DFT results

Calculations on RbBe2F5 (space group P31m) with GGA-PBEsol yield an enthalpy of formation of -3.17 eV/atom.

With r²SCAN, we obtain for ScBiO4 (space group P2/c) an enthalpy of formation of -2.14 eV/atom.

Calculations on CoNa2Te2F (space group P-3m1) with r²SCAN+rVV10 yield an enthalpy of formation of -1.22 eV/atom.

Calculations on terbium antimonide (space group Fm-3m) with r²SCAN yield an enthalpy of formation of -1.41 eV/atom.

With r²SCAN, we obtain for RbUO3Cl (space group P21/m) an enthalpy of formation of -2.93 eV/atom.

Calculations on Pt2Li5 (space group P4/mbm) with DFT-LDA yield an enthalpy of formation of -0.45 eV/atom.

Calculations on GaSiS (space group R-3m) with r²SCAN+D4 yield an enthalpy of formation of -0.49 eV/atom.

With r²SCAN+rVV10, we obtain for Nb2O4IBr (space group Pm) an enthalpy of formation of -2.30 eV/atom.